r²SCAN molecular dynamics run on rearranged form of bare monoclinic HfO2(001), then modified (added HCl: 2.8 per nm²), recoil ejection of HfCl from the surface, kick along the outward normal to the group HfCl as a whole, which has 5 Hf-O bonds to the surface and whose Hf lies 2.05 Å below the highest atom, 1.06 nm² cell at 0 K (remark: not checked against measurements; may be off, as the trajectory didn't conserve energy well; it passes close to another atom; the threshold for a recoil of one of its atoms alone could be quite different) finished: Eth (Hf ejected as HfClO(OH)) = 17.6 eV